| Formula | Functional | Result |
|---|---|---|
| O jump along the O–Si(4+)–O linkage around site 16 (∠Si–O–Si = 143° and 152°) in Si(001)–SiO2 interface model B strained by +2.0% and carrying a charge of +1 | PET-MAD (a learned potential) | E_form vs. the atom in crystalline Si and a host of equal charge 4.32 eV; E_final − E_initial for the jump 0.217 eV |
| F diffusion via the O–Si⁴⁺–O path in amorphous SiO2 (q = -1, model E, site 37, ∠Si–O–Si = 121°, 139°) | r2SCAN (VASP, on a learned potential's structure) | E_form vs. the atom in crystalline Si and a host of equal charge -4.73 eV; E_final − E_initial for the jump 0.603 eV |
| Ca hopping along O-Si⁴⁺-S(for O) in amorphous SiO2, model A (around 111: Si-O-Si 150° and 136°) with charge +2 | PET-MAD (a learned potential) | E_form vs. the atom in crystalline Si and a host of equal charge -1.22 eV; E_final − E_initial for the jump -2.90 eV |
| a-SiO2 model A with Mg migrating along O-Si(IV)-O around site 41 (Si-O-Si = 128° and 150°, charge state +2) | PET-MAD (a learned potential) | E_form vs. the atom in crystalline Si and a host of equal charge -2.02 eV; E_final − E_initial for the jump 0.0657 eV |
| N migration along Si²⁺-O-Si⁴⁺ at the Si(001)/SiO2 interface in the +1 charge state (model A, across site 27, Si-O-Si angle 161°) | PET-MAD (a learned potential) | E_form vs. the atom in crystalline Si and a host of equal charge 2.76 eV; diffusion barrier 0.535 eV |